First-principles data

Task: estimate the r2SCAN + spin-orbit coupling result for BaHfN2 (space group P4/nmm).
Answer: hole-band spin splitting 0.00 meV, valence-band spin-splitting coefficient α 0.00 eV Å, spin splitting of the conduction band 0.00 meV and spin-splitting parameter α of the conduction band 0.00 eV Å

Task: estimate the r2SCAN + spin-orbit coupling result for Mg(HSeO3)2 (space group P2_1/c).
Answer: hole-band spin splitting 0.00 meV, valence-band spin-splitting coefficient α 0.00 eV Å, spin splitting of the conduction band 0.00 meV and spin-splitting parameter α of the conduction band 0.00 eV Å